Relaxed structures from a DFT study of these cases:
- an O dangling bond (backed by one Al and one H) with Cl in place of the O near the interface of amorphous Al2O3 on monolayer WSe2
- an O dangling bond (backed by one Al and one H) near the interface of amorphous Al2O3 on monolayer WSe2

They can include metastable forms and reference structures, such as a clean host or a free molecule. Learned potentials proposed many of the starting structures, and made any amorphous part.

A periodic cell (Al64H7O100Se32W16, charge -1), relaxed in r2SCAN+rVV10:
219
Lattice="13.1978 0 0 0 11.4296 0 0 0 19.3007" pbc="T T T"
Se 0.745 0.989 1.54
Se 4.023 0.993 1.517
Se 7.343 1.004 1.516
Se 10.645 1.005 1.548
Se 2.366 3.835 1.521
Se 5.684 3.839 1.526
Se 0.717 6.696 1.544
Se 4.031 6.68 1.496
Se 7.345 6.69 1.512
Se 2.371 9.565 1.505
Se 5.681 9.566 1.487
Se 8.995 9.567 1.513
Se 12.279 9.574 1.53
Se 8.981 3.865 1.565
Se 12.277 3.867 1.564
Se 10.636 6.716 1.565
W 4.034 8.594 3.148
W 2.39 0.031 3.195
W 5.684 0.039 3.171
W 8.978 0.039 3.19
W 12.296 0.04 3.209
W 0.735 2.894 3.209
W 4.025 2.896 3.193
W 7.331 2.896 3.206
W 10.631 2.907 3.225
W 2.393 5.739 3.185
W 5.684 5.752 3.182
W 8.978 5.764 3.22
W 12.272 5.755 3.236
W 0.733 8.616 3.189
W 7.326 8.606 3.159
W 10.634 8.621 3.208
Se 4.038 6.703 4.837
Se 2.409 9.539 4.833
Se 5.666 9.555 4.815
Se 8.953 9.555 4.835
Se 0.75 0.987 4.868
Se 4.044 0.986 4.855
Se 7.323 0.981 4.858
Se 10.623 0.982 4.87
Se 2.388 3.847 4.873
Se 12.286 3.845 4.899
Se 5.674 3.852 4.862
Se 8.969 3.85 4.889
Se 0.753 6.708 4.853
Se 7.315 6.724 4.856
Se 10.623 6.726 4.892
Se 12.29 9.569 4.871
H 1.409 7.488 7.044
H 1.737 11.087 7.107
H 9.551 6.21 7.434
O 12.355 0.573 7.695
H 7.448 8.48 7.728
O 6.968 9.325 7.786
O 9.717 10.266 7.775
O 1.49 10.506 7.837
O 1.404 2.234 7.94
O 9.456 5.405 7.949
O 1.331 7.573 8.009
Al 10.637 0.4 8.08
O 6.865 6.099 8.142
O 4.219 7.481 8.132
O 9.099 1.123 8.239
O 6.612 0.426 8.316
O 7.062 3.367 8.338
O 4.282 1.913 8.422
O 11.642 3.2 8.371
O 12.032 5.974 8.361
O 12.14 8.944 8.358
Al 8.033 10.863 8.371
Al 12.975 2.155 8.479
Al 5.324 8.911 8.499
O 4.385 4.713 8.555
O 4.228 10.279 8.627
Al 13.009 10.541 8.6
Al 5.368 3.276 8.723
Al 12.868 7.361 8.744
Al 7.939 4.939 8.83
Al 10.911 4.713 8.857
Al 5.364 6.279 8.905
Al 5.056 0.393 9.007
Al 2.608 1.996 9.104
Al 8.249 2.313 9.13
Al 2.731 7.294 9.067
Al 10.57 9.423 9.06
Al 2.452 10.256 9.386
O 9.303 3.68 9.562
O 11.357 11.004 9.66
O 5.944 7.993 9.832
O 2.318 5.818 9.908
O 9.752 8.18 9.886
O 2.699 0.455 10.034
O 0.722 10.058 10.046
O 8.344 10.452 10.111
O 13.153 1.699 10.249
Al 3.615 4.579 10.239
O 2.88 8.644 10.23
O 2.475 3.154 10.469
O 5.268 3.365 10.55
O 0.115 7.39 10.491
O 7.716 1.705 10.663
O 7.587 5.003 10.676
O 10.626 5.472 10.668
O 4.927 5.901 10.669
O 5.092 0.603 10.751
Al 8.502 8.928 11.125
Al 11.949 0.686 11.17
Al 0.998 5.937 11.151
O 0.053 4.411 11.276
Al 9.21 4.404 11.276
Al 10.674 7.217 11.295
Al 13.167 9.18 11.401
Al 8.539 0.245 11.463
Al 5.729 7.612 11.506
Al 6.135 1.782 11.589
Al 0.902 2.745 11.551
Al 6.027 4.709 11.625
Al 3.505 0.587 11.685
O 10.225 0.885 11.663
O 11.443 8.819 11.717
O 9.059 7.426 11.986
Al 2.974 8.639 12.023
O 6.871 8.892 12.031
O 10.43 3.436 12.177
Al 11.722 4.676 12.194
O 12.618 10.795 12.272
O 3.579 10.331 12.422
O 1.982 6.179 12.534
O 9.057 10.053 12.489
O 7.046 0.386 12.583
O 1.845 0.996 12.553
O 4.362 7.758 12.646
O 1.292 8.829 12.57
O 12.526 1.802 12.666
O 6.601 3.256 12.673
O 6.426 6.325 12.665
O 11.653 6.434 12.668
O 4.293 1.854 12.819
O 4.5 4.74 13.035
O 1.771 3.436 13.113
O 8.737 5.082 13.134
Al 10.813 9.968 13.084
Al 10.574 1.878 13.235
Al 8.085 6.716 13.175
Al 0.299 0.486 13.529
Al 7.329 9.626 13.612
O 8.726 2.164 13.764
O 12.222 4.245 13.846
Al 2.592 5.077 13.763
Al 4.978 6.431 13.819
Al 2.717 1.94 13.927
Al 5.207 3.189 13.928
Al 8.039 3.766 14.039
O 10.782 0.041 14.074
Al 7.515 0.971 14.169
Al 3.922 10.351 14.155
Al 11.781 7.028 14.301
Al 1.155 8.928 14.312
O 7.867 8.006 14.362
O 10.949 8.652 14.387
Al 0.469 3.51 14.462
O 5.551 9.922 14.639
O 0.474 10.506 14.728
O 7.905 10.821 14.803
O 3.318 0.431 14.884
O 0.941 1.817 14.892
O 6.135 1.775 14.942
O 6.543 4.293 14.879
O 3.548 6.172 14.851
O 2.857 9.07 14.864
O 10.958 2.286 14.995
O 3.67 3.185 14.967
O 0.182 7.601 14.963
O 1.392 4.882 15.105
Al 11.201 4.018 15.327
O 11.039 5.893 15.46
O 5.823 6.936 15.472
Al 10.626 0.627 15.761
O 9.284 4.119 15.795
Al 7.534 7.615 16.099
Al 10.541 8.928 16.133
O 12.777 3.582 16.252
O 8.896 1.173 16.36
Al 4.374 6.415 16.365
Al 5.737 10.113 16.421
O 9.385 7.684 16.526
O 12.221 0.48 16.565
Al 6.593 4.681 16.582
O 9.9 10.456 16.574
Al 0.185 10.554 16.558
Al 8.207 10.878 16.553
Al 3.185 0.499 16.659
Al 6.049 1.727 16.71
Al 3.625 3.475 16.726
Al 9.613 5.912 16.651
Al 3.003 8.94 16.684
Al 0.858 4.763 16.796
Al 0.152 7.77 16.791
O 7.155 9.186 16.846
Al 0.228 1.828 16.857
O 7.75 5.953 16.896
O 12.124 9.037 16.9
Al 8.89 2.789 16.983
O 4.841 4.792 17.018
O 1.317 9.123 17.022
O 4.045 10.362 16.982
O 6.567 0.117 17.101
O 1.497 0.432 17.106
O 4.309 1.847 17.17
O 7.098 3.077 17.267
O 2.078 3.67 17.399
O 3.732 7.59 17.386
O 0.298 6.234 17.5
O 10.463 5.42 18.102
H 11.392 5.69 18.131
O 10.084 2.827 18.21
H 10.352 3.756 18.389
O 12.996 2.241 18.51
H 12.033 2.349 18.528

A periodic cell (Al64H7O100Se32W16, net moment 1 μB), relaxed in r2SCAN+rVV10:
219
Lattice="13.1978 0 0 0 11.4296 0 0 0 19.3007" pbc="T T T"
Se 0.694 1.075 1.519
Se 3.979 1.085 1.496
Se 7.293 1.097 1.507
Se 10.59 1.096 1.53
Se 2.318 3.928 1.505
Se 5.63 3.932 1.513
Se 8.928 3.959 1.543
Se 12.23 3.955 1.538
Se 0.666 6.785 1.522
Se 3.985 6.775 1.475
Se 7.295 6.783 1.502
Se 10.575 6.814 1.545
Se 2.324 9.661 1.495
Se 5.631 9.659 1.474
Se 8.941 9.657 1.498
Se 12.229 9.667 1.508
W 3.985 8.682 3.136
W 7.272 8.704 3.149
W 2.354 0.137 3.184
W 5.63 0.13 3.161
W 8.929 0.122 3.178
W 12.24 0.138 3.189
W 0.68 2.973 3.188
W 3.971 2.98 3.179
W 7.282 2.996 3.192
W 10.585 3.003 3.203
W 2.351 5.838 3.166
W 5.63 5.847 3.17
W 8.929 5.849 3.208
W 12.21 5.85 3.212
W 0.678 8.702 3.169
W 10.59 8.72 3.194
Se 7.276 1.077 4.844
Se 5.622 3.945 4.849
Se 0.695 6.796 4.832
Se 3.986 6.797 4.83
Se 7.266 6.815 4.845
Se 2.356 9.633 4.815
Se 5.616 9.648 4.81
Se 8.902 9.647 4.827
Se 0.696 1.077 4.855
Se 3.997 1.079 4.854
Se 10.575 1.078 4.853
Se 2.333 3.94 4.853
Se 8.921 3.94 4.878
Se 12.237 3.939 4.88
Se 10.573 6.821 4.879
Se 12.244 9.665 4.856
H 1.435 7.583 7.058
H 1.699 11.233 7.223
H 9.558 6.221 7.481
O 12.336 0.541 7.692
H 7.439 8.414 7.761
O 6.967 9.266 7.781
O 9.714 10.223 7.778
O 1.483 10.511 7.829
O 1.41 2.145 7.925
O 9.464 5.386 7.945
O 1.345 7.581 8.022
Al 10.629 0.355 8.11
O 6.868 6.064 8.13
O 4.224 7.441 8.131
O 9.094 1.085 8.231
O 6.602 0.363 8.291
O 11.67 3.193 8.348
O 7.069 3.33 8.329
O 12.038 5.962 8.331
O 12.143 8.918 8.345
O 4.284 1.872 8.416
Al 8.027 10.813 8.377
Al 12.976 2.119 8.476
O 4.391 4.67 8.546
Al 5.323 8.873 8.511
O 4.219 10.236 8.618
Al 13.004 10.514 8.609
Al 5.374 3.233 8.724
Al 12.877 7.341 8.746
Al 10.929 4.697 8.849
Al 7.945 4.907 8.822
Al 5.369 6.239 8.902
Al 5.052 0.347 8.999
Al 2.612 1.952 9.106
Al 8.262 2.286 9.129
Al 2.741 7.264 9.077
Al 10.574 9.379 9.062
Al 2.445 10.218 9.387
O 9.319 3.65 9.547
O 11.356 10.965 9.667
O 5.949 7.952 9.838
O 2.31 5.782 9.894
O 9.76 8.139 9.892
O 2.699 0.415 10.038
O 0.721 10.011 10.045
O 8.348 10.411 10.115
O 13.15 1.662 10.242
Al 3.606 4.543 10.224
O 2.89 8.611 10.238
O 2.469 3.12 10.457
O 5.274 3.319 10.546
O 0.113 7.352 10.493
O 5.093 0.555 10.743
O 7.719 1.666 10.652
O 7.592 4.96 10.667
O 10.643 5.444 10.66
O 4.919 5.858 10.66
Al 8.514 8.89 11.136
Al 11.953 0.654 11.181
Al 0.999 5.901 11.151
O 0.056 4.375 11.281
Al 9.23 4.378 11.258
Al 10.688 7.183 11.306
Al 13.173 9.145 11.411
Al 8.546 0.208 11.464
Al 5.741 7.587 11.516
Al 6.133 1.736 11.573
Al 0.9 2.708 11.556
Al 6.019 4.68 11.608
Al 3.508 0.542 11.687
O 10.229 0.856 11.669
O 11.449 8.785 11.725
O 9.069 7.384 11.993
Al 2.983 8.6 12.031
O 6.884 8.859 12.043
O 10.436 3.403 12.171
Al 11.731 4.64 12.209
O 12.628 10.762 12.276
O 3.592 10.291 12.427
O 1.995 6.143 12.526
O 9.067 10.019 12.498
O 7.052 0.36 12.577
O 1.851 0.955 12.556
O 1.301 8.795 12.575
O 12.54 1.773 12.663
O 6.6 3.217 12.657
O 6.437 6.285 12.657
O 11.658 6.396 12.679
O 4.373 7.718 12.651
O 4.301 1.816 12.814
O 4.511 4.698 13.031
O 1.775 3.398 13.113
O 8.741 5.033 13.132
Al 10.823 9.932 13.097
Al 10.582 1.851 13.244
Al 8.097 6.672 13.184
Al 0.304 0.45 13.535
Al 7.349 9.579 13.629
O 8.728 2.13 13.782
Al 2.597 5.043 13.761
Al 4.992 6.389 13.82
Al 2.716 1.898 13.929
Al 5.19 3.144 13.923
Al 7.953 3.697 13.913
O 12.225 4.21 13.86
O 10.801 0.01 14.078
Al 7.514 0.928 14.165
Al 3.942 10.315 14.158
Al 11.805 6.993 14.314
Al 1.173 8.899 14.318
O 7.889 7.963 14.373
O 10.97 8.618 14.397
Al 0.475 3.472 14.466
O 5.573 9.887 14.643
O 0.488 10.474 14.738
O 7.924 10.793 14.81
O 3.329 0.394 14.887
O 6.139 1.74 14.935
O 0.949 1.78 14.896
O 6.553 4.252 14.868
O 3.562 6.13 14.852
O 2.876 9.034 14.867
O 10.975 2.254 14.999
O 3.67 3.143 14.968
O 0.209 7.569 14.971
O 1.401 4.845 15.107
Al 11.212 3.989 15.353
O 11.094 5.878 15.501
O 5.845 6.887 15.471
Al 10.647 0.594 15.768
O 9.397 4.112 15.931
Al 7.563 7.573 16.115
Al 10.563 8.884 16.143
O 12.796 3.543 16.273
O 8.941 1.144 16.408
Al 4.394 6.375 16.364
Al 5.761 10.08 16.425
O 9.407 7.643 16.549
O 12.24 0.45 16.586
Al 6.62 4.647 16.57
O 9.923 10.415 16.572
Al 0.202 10.519 16.567
Al 8.235 10.852 16.561
Al 3.203 0.464 16.66
Al 6.069 1.698 16.707
Al 3.639 3.437 16.726
Al 9.657 5.869 16.698
Al 3.025 8.903 16.685
Al 0.878 4.731 16.799
Al 0.177 7.734 16.796
Al 0.245 1.799 16.869
O 7.769 5.917 16.916
O 12.147 9.001 16.915
O 7.175 9.15 16.853
Al 8.925 2.764 17.03
O 4.86 4.749 17.014
O 1.34 9.093 17.034
O 4.066 10.328 16.987
O 6.59 0.088 17.103
O 1.514 0.409 17.126
O 4.329 1.812 17.173
O 7.119 3.045 17.265
O 2.091 3.627 17.408
O 3.756 7.553 17.389
O 0.343 6.204 17.521
O 10.51 5.437 18.18
H 11.445 5.684 18.168
O 10.063 2.819 18.323
H 10.348 3.754 18.446
O 12.976 2.226 18.528
H 12.01 2.333 18.525

A periodic cell (Al64H7O100Se32W16, net moment 1 μB), relaxed in r2SCAN+rVV10:
219
Lattice="13.1978 0 0 0 11.4296 0 0 0 19.3007" pbc="T T T"
Se 0.647 1.054 1.523
Se 3.934 1.065 1.499
Se 7.247 1.077 1.513
Se 10.543 1.077 1.535
Se 2.272 3.908 1.507
Se 5.585 3.912 1.517
Se 8.883 3.938 1.546
Se 12.183 3.935 1.544
Se 0.618 6.765 1.524
Se 3.938 6.755 1.477
Se 7.249 6.764 1.505
Se 10.528 6.795 1.55
Se 2.278 9.64 1.498
Se 5.585 9.639 1.478
Se 8.895 9.639 1.504
Se 12.182 9.647 1.512
W 3.939 8.662 3.139
W 2.309 0.117 3.186
W 5.584 0.11 3.166
W 8.884 0.103 3.184
W 12.193 0.119 3.193
W 0.635 2.953 3.191
W 3.925 2.96 3.182
W 7.237 2.977 3.196
W 10.538 2.984 3.209
W 2.304 5.818 3.169
W 5.584 5.827 3.173
W 8.882 5.828 3.212
W 12.164 5.831 3.215
W 0.631 8.681 3.171
W 7.225 8.684 3.153
W 10.544 8.7 3.199
Se 7.229 1.058 4.848
Se 0.649 6.776 4.836
Se 3.939 6.777 4.833
Se 7.219 6.795 4.849
Se 2.31 9.613 4.816
Se 5.57 9.627 4.815
Se 8.856 9.627 4.832
Se 0.651 1.057 4.857
Se 3.95 1.06 4.858
Se 10.53 1.059 4.859
Se 2.287 3.921 4.856
Se 5.575 3.925 4.852
Se 8.875 3.92 4.883
Se 12.191 3.92 4.883
Se 10.527 6.801 4.882
Se 12.199 9.645 4.859
H 1.448 7.6 7.056
H 1.705 11.252 7.23
H 9.57 6.223 7.477
O 12.345 0.546 7.689
H 7.449 8.419 7.758
O 6.977 9.272 7.778
O 9.725 10.227 7.774
O 1.493 10.521 7.828
O 1.422 2.144 7.922
O 9.476 5.389 7.943
O 1.357 7.588 8.019
Al 10.638 0.358 8.106
O 6.882 6.069 8.13
O 4.237 7.446 8.128
O 9.104 1.089 8.231
O 6.613 0.367 8.291
O 11.683 3.199 8.347
O 7.081 3.334 8.328
O 12.05 5.968 8.328
O 12.155 8.923 8.341
O 4.296 1.877 8.414
Al 8.038 10.817 8.376
Al 12.987 2.122 8.474
O 4.403 4.676 8.543
Al 5.334 8.878 8.508
O 4.229 10.241 8.616
Al 13.015 10.52 8.608
Al 5.386 3.238 8.722
Al 12.889 7.346 8.743
Al 10.942 4.703 8.847
Al 7.958 4.91 8.821
Al 5.382 6.245 8.901
Al 5.063 0.352 8.998
Al 2.623 1.956 9.104
Al 8.274 2.29 9.129
Al 2.754 7.269 9.074
Al 10.585 9.383 9.058
Al 2.456 10.223 9.385
O 9.331 3.654 9.546
O 11.367 10.969 9.664
O 5.96 7.958 9.836
O 2.322 5.787 9.89
O 9.773 8.144 9.89
O 2.711 0.42 10.036
O 0.732 10.016 10.043
O 8.36 10.416 10.113
O 13.163 1.666 10.24
Al 3.618 4.548 10.222
O 2.902 8.616 10.235
O 2.481 3.125 10.453
O 5.285 3.325 10.544
O 0.125 7.357 10.49
O 5.105 0.56 10.741
O 7.731 1.67 10.651
O 7.605 4.964 10.666
O 10.656 5.449 10.658
O 4.932 5.863 10.658
Al 1.012 5.906 11.148
Al 8.528 8.895 11.135
Al 11.965 0.659 11.178
O 0.069 4.38 11.279
Al 9.244 4.383 11.256
Al 10.701 7.188 11.304
Al 13.186 9.15 11.41
Al 8.559 0.213 11.463
Al 5.754 7.592 11.514
Al 6.145 1.74 11.572
Al 0.912 2.713 11.553
Al 6.032 4.685 11.606
Al 3.521 0.546 11.686
O 10.242 0.861 11.667
O 11.462 8.79 11.724
O 9.082 7.389 11.992
Al 2.996 8.604 12.029
O 6.898 8.863 12.041
O 10.449 3.409 12.169
Al 11.744 4.645 12.207
O 12.641 10.767 12.274
O 3.605 10.296 12.425
O 2.009 6.149 12.523
O 9.08 10.024 12.496
O 7.064 0.364 12.576
O 1.865 0.96 12.554
O 4.386 7.724 12.649
O 1.314 8.8 12.574
O 12.553 1.778 12.661
O 6.612 3.222 12.655
O 6.45 6.29 12.655
O 11.672 6.402 12.677
O 4.315 1.821 12.812
O 4.524 4.704 13.03
O 1.789 3.404 13.11
O 8.754 5.038 13.131
Al 10.837 9.937 13.095
Al 10.596 1.857 13.242
Al 8.11 6.678 13.183
Al 0.317 0.456 13.532
Al 7.362 9.585 13.627
O 8.741 2.135 13.781
Al 2.611 5.049 13.759
Al 5.005 6.395 13.819
Al 2.729 1.904 13.928
Al 5.204 3.149 13.921
Al 7.965 3.702 13.911
O 12.239 4.215 13.858
O 10.816 0.016 14.076
Al 7.527 0.933 14.164
Al 3.956 10.32 14.156
Al 11.819 6.999 14.312
Al 1.186 8.905 14.316
O 7.903 7.969 14.371
O 10.984 8.623 14.395
Al 0.489 3.478 14.463
O 5.587 9.892 14.641
O 0.501 10.48 14.736
O 7.939 10.798 14.809
O 3.343 0.399 14.885
O 6.153 1.745 14.934
O 0.963 1.786 14.895
O 6.567 4.256 14.866
O 3.575 6.136 14.85
O 2.889 9.04 14.865
O 10.99 2.259 14.997
O 3.684 3.148 14.966
O 0.223 7.575 14.969
O 1.415 4.851 15.104
Al 11.226 3.995 15.351
O 11.108 5.883 15.499
O 5.859 6.892 15.469
Al 10.661 0.6 15.767
O 9.413 4.117 15.932
Al 7.578 7.578 16.113
Al 10.577 8.89 16.142
O 12.81 3.549 16.269
O 8.956 1.15 16.408
Al 4.408 6.38 16.362
Al 5.775 10.085 16.423
O 9.421 7.649 16.548
O 12.254 0.457 16.586
Al 6.634 4.652 16.568
O 9.937 10.421 16.571
Al 0.216 10.526 16.565
Al 8.249 10.857 16.56
Al 3.217 0.469 16.658
Al 6.084 1.704 16.706
Al 3.654 3.442 16.724
Al 9.672 5.875 16.697
Al 3.04 8.908 16.683
Al 0.893 4.737 16.796
Al 0.191 7.74 16.794
Al 0.261 1.806 16.864
O 7.784 5.922 16.914
O 12.162 9.007 16.913
O 7.189 9.155 16.852
Al 8.94 2.77 17.032
O 4.875 4.755 17.012
O 1.355 9.099 17.032
O 4.08 10.334 16.985
O 6.604 0.093 17.102
O 1.529 0.415 17.123
O 4.343 1.817 17.172
O 7.133 3.051 17.265
O 2.106 3.633 17.404
O 3.771 7.559 17.387
O 0.36 6.21 17.518
O 10.524 5.444 18.179
H 11.461 5.689 18.167
O 10.075 2.826 18.328
O 12.996 2.239 18.523
H 12.029 2.338 18.524
H 10.358 3.761 18.452

A periodic cell (Al64H7O100Se32W16, charge -1), relaxed in HSE06+D3(BJ):
219
Lattice="13.1978 0 0 0 11.4296 0 0 0 19.3007" pbc="T T T"
Se 0.648 0.905 1.596
Se 3.936 0.908 1.576
Se 7.253 0.918 1.585
Se 10.55 0.922 1.613
Se 2.276 3.748 1.577
Se 5.596 3.753 1.589
Se 8.891 3.777 1.63
Se 12.182 3.779 1.628
Se 0.622 6.608 1.6
Se 3.941 6.594 1.555
Se 7.255 6.604 1.577
Se 10.541 6.63 1.63
Se 2.279 9.479 1.562
Se 5.593 9.481 1.553
Se 8.904 9.483 1.581
Se 12.185 9.489 1.59
W 3.933 2.81 3.238
W 2.3 5.654 3.226
W 5.592 5.666 3.229
W 0.642 8.529 3.232
W 3.941 8.509 3.195
W 7.235 8.521 3.212
W 2.299 11.376 3.235
W 5.592 11.383 3.222
W 8.887 11.382 3.245
W 0.645 2.81 3.253
W 7.24 2.81 3.259
W 10.539 2.821 3.277
W 8.886 5.677 3.272
W 12.182 5.669 3.282
W 10.543 8.537 3.258
W 12.204 11.384 3.256
Se 0.663 0.902 4.893
Se 3.949 0.901 4.885
Se 7.23 0.896 4.895
Se 10.537 0.896 4.907
Se 2.297 3.765 4.902
Se 5.58 3.767 4.895
Se 8.877 3.765 4.927
Se 12.199 3.76 4.93
Se 0.665 6.623 4.884
Se 3.943 6.618 4.867
Se 7.221 6.638 4.891
Se 10.533 6.642 4.924
Se 2.315 9.455 4.861
Se 5.572 9.466 4.851
Se 8.864 9.468 4.875
Se 12.203 9.482 4.902
H 1.4 7.445 7.046
H 1.725 11.103 7.11
H 9.55 6.21 7.427
O 12.351 0.6 7.708
H 7.444 8.509 7.735
O 6.965 9.347 7.803
O 9.72 10.274 7.783
O 1.486 10.53 7.842
O 1.406 2.244 7.945
O 9.459 5.417 7.953
O 1.333 7.579 8.002
Al 10.638 0.402 8.072
O 4.223 7.491 8.123
O 9.111 1.134 8.241
O 6.87 6.104 8.156
O 6.622 0.439 8.333
O 7.074 3.376 8.336
O 4.291 1.928 8.413
O 11.675 3.25 8.381
O 12.023 6.023 8.355
O 12.151 8.975 8.369
Al 8.041 10.88 8.387
Al 12.98 2.18 8.486
O 4.394 4.721 8.543
Al 5.318 8.923 8.496
O 4.232 10.296 8.618
Al 13.011 10.571 8.614
Al 5.379 3.288 8.716
Al 12.876 7.392 8.749
Al 7.946 4.945 8.832
Al 10.927 4.749 8.852
Al 5.367 6.292 8.901
Al 5.058 0.407 9.001
Al 2.618 2.014 9.096
Al 8.264 2.328 9.127
Al 2.736 7.312 9.059
Al 10.582 9.447 9.071
Al 2.457 10.277 9.379
O 9.314 3.695 9.557
O 11.365 11.026 9.662
O 5.927 8.004 9.827
O 2.327 5.835 9.894
O 9.783 8.202 9.903
O 2.717 0.474 10.023
O 0.734 10.084 10.047
O 8.379 10.463 10.116
O 13.162 1.719 10.249
Al 3.619 4.595 10.217
O 2.887 8.666 10.214
O 2.485 3.174 10.453
O 5.283 3.369 10.536
O 0.132 7.406 10.49
O 5.101 0.613 10.742
O 7.739 1.712 10.655
O 7.6 5.005 10.672
O 10.644 5.493 10.665
O 4.929 5.901 10.653
Al 1.016 5.952 11.146
Al 8.547 8.945 11.135
Al 11.964 0.708 11.174
O 0.068 4.43 11.276
Al 9.236 4.429 11.258
Al 10.702 7.235 11.302
Al 13.188 9.2 11.398
Al 8.568 0.261 11.459
Al 0.914 2.764 11.543
Al 5.754 7.638 11.499
Al 6.154 1.782 11.56
Al 6.025 4.724 11.595
Al 3.517 0.607 11.672
O 10.245 0.909 11.664
O 11.471 8.834 11.725
O 9.087 7.435 11.987
Al 2.997 8.665 12.006
O 6.909 8.903 12.016
O 10.443 3.459 12.169
Al 11.739 4.69 12.197
O 12.635 10.815 12.265
O 3.599 10.352 12.401
O 1.861 1.015 12.532
O 2.01 6.181 12.516
O 9.088 10.072 12.49
O 7.07 0.402 12.562
O 6.609 3.258 12.638
O 6.441 6.341 12.635
O 4.382 7.776 12.62
O 1.319 8.846 12.553
O 12.546 1.821 12.655
O 11.672 6.445 12.666
O 4.305 1.871 12.799
O 4.531 4.745 13.007
O 1.787 3.447 13.096
O 8.734 5.085 13.112
Al 10.846 9.99 13.083
Al 10.598 1.904 13.231
Al 8.096 6.724 13.157
Al 0.32 0.51 13.513
Al 7.362 9.636 13.598
Al 2.607 5.085 13.746
O 8.738 2.181 13.758
O 12.236 4.253 13.842
Al 4.996 6.436 13.788
Al 2.725 1.956 13.904
Al 5.202 3.192 13.897
Al 7.961 3.743 13.889
O 10.811 0.064 14.06
Al 7.53 0.981 14.146
Al 3.952 10.375 14.128
Al 11.811 7.052 14.293
O 7.895 8.018 14.338
Al 1.187 8.956 14.292
Al 0.485 3.521 14.45
O 10.983 8.675 14.378
O 5.584 9.949 14.599
O 0.505 10.529 14.7
O 6.564 4.295 14.835
O 3.578 6.171 14.824
O 2.891 9.091 14.826
O 7.931 10.843 14.782
O 3.343 0.451 14.851
O 0.964 1.829 14.866
O 6.154 1.79 14.906
O 3.683 3.198 14.94
O 0.215 7.63 14.933
O 10.983 2.304 14.984
O 1.411 4.894 15.078
Al 11.226 4.04 15.333
O 5.857 6.937 15.424
O 11.099 5.927 15.464
Al 10.656 0.644 15.744
O 9.407 4.159 15.895
Al 7.576 7.628 16.074
Al 10.577 8.94 16.121
O 12.82 3.59 16.24
Al 4.419 6.425 16.328
O 8.947 1.192 16.366
Al 5.779 10.139 16.375
O 12.254 0.49 16.544
Al 6.643 4.694 16.531
O 9.42 7.696 16.508
O 9.93 10.467 16.548
Al 0.223 10.572 16.525
Al 8.245 10.903 16.528
Al 3.219 0.519 16.621
Al 3.045 8.958 16.641
Al 6.086 1.751 16.674
Al 3.668 3.498 16.698
Al 9.666 5.92 16.66
Al 0.25 1.835 16.84
Al 0.899 4.785 16.774
Al 0.191 7.79 16.757
O 7.184 9.204 16.808
O 7.783 5.973 16.858
O 12.166 9.057 16.879
O 4.084 10.384 16.933
Al 8.944 2.811 16.997
O 4.893 4.805 16.975
O 1.358 9.142 16.974
O 6.603 0.14 17.063
O 1.533 0.45 17.07
O 4.345 1.865 17.133
O 7.137 3.094 17.223
O 3.784 7.614 17.333
O 2.142 3.735 17.386
O 0.36 6.263 17.469
O 10.496 5.478 18.136
H 11.42 5.741 18.168
O 10.066 2.846 18.29
H 10.34 3.772 18.442
O 13.06 2.245 18.495
H 12.106 2.376 18.544
